Computed values

We ran DFT (PBEsol) on the band of the O-H stretch of hydrogen-bonded OH bonded to Si (the 3rd highest in wavenumber of 3 such; one mode per cell) at the reacting site before the step O-H* + (O)2Hf(NEtMe)2* → (O)3Hf(NEtMe)* + HNEtMe (earlier: Hf(NEtMe)4 binds at O-H and loses NEtMe as HNEtMe, then the grafted group loses NEtMe as HNEtMe to another O-H) on amorphous SiO2 with 4.1 OH per nm² (1.5 nm² cell) (remark: such values missed their lab check in r2SCAN+rVV10; one small patch, and a learned potential made the glass) and found that its wave number (harmonic) is 3142 cm⁻¹.
We ran r2SCAN meta-GGA on an O atom (bonded to 1 In, 1 Ga and 1 Zn; 3.67 Å from the defect) at an O vacancy (charge +2; the missing O was bonded to 3 In and 1 Zn; nearest metals Zn at 2.4 Å, In at 2.4 Å, In at 2.5 Å, In at 2.7 Å and In at 2.9 Å) in amorphous In-Ga-Zn oxide (In:Ga:Zn = 1:3:6) (remark: such values missed their lab check; a learned potential made the glass; includes a lasting rearrangement of the glass) and found that its electric quadrupole coupling constant C_Q of the O-17 nucleus is 4.95 MHz and its electric field gradient asymmetry parameter is 0.64.
We ran r2SCAN ΔSCF on r2SCAN+rVV10 geometries on a C atom (in C8H20N2OTa; bonded to 2 H, N and C; C-N 1.46 Å, C-C 1.52 Å) of the adsorbed product of the step O-Ta(NtBu)(NEt2)2* + H2O → O-Ta(NtBu)(NEt2)(OH)* + HNEt2 (earlier: Ta(NtBu)(NEt2)3 binds at O-H and loses NEt2 as HNEt2) on a-Ta₂O₅ (4.7 OH/nm²) (coverage 0.79 per nm²) (remark: not checked against measurements; one small patch, and a learned potential made the glass; the surface is metastable, as it has a lower form; the product may have lower forms) and found that its core-level C 1s binding-energy shift (relative to C bonded to 2 H, N and C in gaseous Ta(NtBu)(NEt2)3, a mean over 6 such atoms) is -0.73 eV, its initial-state part of the C 1s shift (relative to C bonded to 2 H, N and C in gaseous Ta(NtBu)(NEt2)3, a mean over 6 such atoms) is 0.06 eV and its final-state (screening) part of the C 1s shift (relative to C bonded to 2 H, N and C in gaseous Ta(NtBu)(NEt2)3, a mean over 6 such atoms) is -0.79 eV.
When a nearest-neighbor O_C–Al_C pair in diamond (C) (charge -2, spin 1/2, about C1 symmetry, nucleus: Al with 1 O at 1.64 Å and 4 C at 1.81 to 2.21 Å, part of the defect, 2.5 Å from the atom with the most spin) is calculated with PBEsol on HSE06 geometries, the ²⁷Al quadrupolar coupling constant is -13.9 MHz and the net spin within the atom's Voronoi cell is 0.010 electrons.